HSE06 hybrid DFT run on Hf2N4Zr (space group Cmcm) finished: energy of formation = -1.71 eV/atom
r2SCAN meta-GGA run on Co5Ga2Sm2 (space group R-3m), (11-20) slab finished: surface energy = 1.61 J/m2
r2SCAN meta-GGA run on N16TiY7Zr8 (space group P-1) finished: energy of formation = -1.94 eV/atom
r2SCAN+rVV10 run on Dy2InTe (space group Cmcm), neutral Te vacancy (remark: 4f moments left out) finished: change of the net moment by a vacancy = 0.00 μB
r2SCAN+rVV10 run on Ba16CS32Sn7 (space group P1) finished: density = 4.27 g/cm³, energy above competing phases = 36 meV/atom, cohesive energy = 4.59 eV/atom
HSE06 hybrid DFT run on AgBiOTe (space group P4/nmm) finished: computed least direct gap = 1.04 eV, computed band gap with spin-orbit coupling = 0.43 eV
r2SCAN meta-GGA run on InReZr2 (space group P4/mmm) finished: volume = 20.0 Å³/atom
r2SCAN+rVV10 run on Ga3Y (space group P63/mmc), (10-10) slab finished: work function = 3.31 eV
r2SCAN+rVV10 run on Cd4S3Se (space group P-43m), (110) slab, atoms: as cut finished: semilocal ionisation energy = 5.44 eV, semilocal electron affinity = 4.08 eV
r2SCAN meta-GGA run on Cu2MgSSe3Si (space group Cm) finished: density = 4.43 g/cm³, energy above competing phases = 20 meV/atom, cohesive energy = 3.78 eV/atom
G₀W₀@r2SCAN run on BrHoS (space group Pmmn), start: r²SCAN (remark: 4f levels left out) finished: least direct gap by G0W0 from r2SCAN = 4.68 eV, excess of the least direct gap over the band gap by G0W0 from r2SCAN = 0.00 eV
r2SCAN meta-GGA run on Ag24P23ReS24 (space group Cm) finished: computed band gap = 0.28 eV